Simulation summary

## Cu₃NiCa₂Sb₄ in P-4m2, no. 115
r2SCAN results
Ni NQCC (absolute value): 1.94 MHz
highest Ni NQR frequency: 0.969 MHz

## V₂NiF₁₂ in P-1, no. 2
r2SCAN+U+rVV10 results
V NQCC (absolute value): 1.06 MHz
highest V NQR frequency: 0.225 MHz

## BiIn₂Au₇ in Cmmm, no. 65
r2SCAN results
Bi NQCC (absolute value): 133 MHz
highest Bi NQR frequency: 22.1 MHz

## Ga₂CoTa₆ in P-62m, no. 189
r2SCAN results
Ga NQCC (absolute value): 22.3 MHz
highest Ga NQR frequency: 11.1 MHz

## AlBa₂SbS₅ in Pnma, no. 62
r2SCAN+rVV10 results
Al NQCC (absolute value): 5.66 MHz
highest Al NQR frequency: 1.52 MHz
electric field gradient Vzz at Sb: -24.7 ×10²¹ V/m²
quadrupole asymmetry parameter for antimony: 0.44
Sb NQCC (absolute value): 324 MHz
highest Sb NQR frequency: 93.8 MHz

## MnNiTeS in R3m, no. 160
r2SCAN+rVV10 results
Mn NQCC (absolute value): 30.6 MHz
highest Mn NQR frequency: 9.19 MHz
electric field gradient Vzz at Te: -4.69 ×10²¹ V/m²
quadrupole asymmetry parameter for tellurium: 0.00
electric field gradient Vzz at S: 2.35 ×10²¹ V/m²
quadrupole asymmetry parameter for sulfur: 0.00

## TiMgSc₂ in P4/mmm, no. 123
r2SCAN results
Mg NQCC (absolute value): 2.04 MHz
highest Mg NQR frequency: 0.613 MHz
electric field gradient Vzz at Ti: 1.41 ×10²¹ V/m²
quadrupole asymmetry parameter for titanium: 0.00
Ti NQCC (absolute value): 8.43 MHz
highest Ti NQR frequency: 1.81 MHz

## MoScO₂ in C2/c, no. 15
r2SCAN+U results
Mo NQCC (absolute value): 9.24 MHz
highest Mo NQR frequency: 2.77 MHz
electric field gradient Vzz at O: 2.45 ×10²¹ V/m²
quadrupole asymmetry parameter for oxygen: 0.08
O NQCC (absolute value): 1.52 MHz
highest O NQR frequency: 0.455 MHz

## Bi₂Ti₅As₂ in Cmce, no. 64
r2SCAN results
As NQCC (absolute value): 12.8 MHz
highest As NQR frequency: 6.58 MHz

## AlZn₂Sc₃ in P4/mmm, no. 123
r2SCAN results
Al NQCC (absolute value): 2.79 MHz
highest Al NQR frequency: 0.837 MHz

## AlGaSr₂S₅ in Cmc2₁, no. 36
r2SCAN results
Al NQCC (absolute value): 3.00 MHz
highest Al NQR frequency: 0.863 MHz

## Li2MnRuO6 in C2
r2SCAN+U results
Ru NQCC (absolute value): 124 MHz
highest Ru NQR frequency: 37.3 MHz

## Co₂Na₇RbO₆ in C2/m, no. 12
r2SCAN+U results
Co NQCC (absolute value): 46.2 MHz
highest Co NQR frequency: 9.87 MHz

## UKOS₂ in P2₁/m, no. 11
r2SCAN+rVV10 results
O NQCC (absolute value): 0.594 MHz
highest O NQR frequency: 0.178 MHz

## InPd₄La₂Sb₃ in P-4m2, no. 115
r2SCAN results
In NQCC (absolute value): 216 MHz
highest In NQR frequency: 36.0 MHz

## Ga₈Zn₃ in Pm-3m, no. 221
r2SCAN results
Ga NQCC (absolute value): 9.53 MHz
highest Ga NQR frequency: 4.77 MHz

## UNiCsTe₃ in Cmcm, no. 63
r2SCAN+rVV10 results
Ni NQCC (absolute value): 21.0 MHz
highest Ni NQR frequency: 11.3 MHz

## Eu2AsI in R-3m
r2SCAN+rVV10 results
As NQCC (absolute value): 21.0 MHz
highest As NQR frequency: 10.5 MHz
electric field gradient Vzz at I: 0.10 ×10²¹ V/m²
quadrupole asymmetry parameter for iodine: 0.00
I NQCC (absolute value): 1.73 MHz
highest I NQR frequency: 0.518 MHz

## BiLa₇Sb₂N₂ in I4/mmm, no. 139
r2SCAN+rVV10 results
Sb NQCC (absolute value): 88.6 MHz
highest Sb NQR frequency: 26.6 MHz
electric field gradient Vzz at N: 0.62 ×10²¹ V/m²
quadrupole asymmetry parameter for nitrogen: 0.00
N NQCC (absolute value): 0.306 MHz
highest N NQR frequency: 0.229 MHz

## LaMo6S8 in R-3
r2SCAN results
Mo NQCC (absolute value): 1.74 MHz
highest Mo NQR frequency: 0.485 MHz

## La2VIr3P4 in P-4m2
r2SCAN results
V NQCC (absolute value): 1.52 MHz
highest V NQR frequency: 0.326 MHz

## NiCo₈Si₄B₂ in I-42m, no. 121
r2SCAN results
Ni NQCC (absolute value): 15.8 MHz
highest Ni NQR frequency: 7.88 MHz
electric field gradient Vzz at Si: 3.90 ×10²¹ V/m²
quadrupole asymmetry parameter for silicon: 0.34
electric field gradient Vzz at B: 0.72 ×10²¹ V/m²
quadrupole asymmetry parameter for boron: 0.49

## PtPdCo in C2/m, no. 12
r2SCAN results
Pd NQCC (absolute value): 43.5 MHz
highest Pd NQR frequency: 13.0 MHz

## TaPtBaO₆ in P312, no. 149
r2SCAN results
Ta NQCC (absolute value): 1217 MHz
highest Ta NQR frequency: 261 MHz
electric field gradient Vzz at O: 11.1 ×10²¹ V/m²
quadrupole asymmetry parameter for oxygen: 0.17
O NQCC (absolute value): 6.88 MHz
highest O NQR frequency: 2.05 MHz